RPBE predicts that a single Ru adatom on the Mo(110) surface whose outermost layer is one-quarter Ti (remark: not checked against measurements; the added element's arrangement is assumed) has a lowest hopping diffusion barrier of 0.799 eV.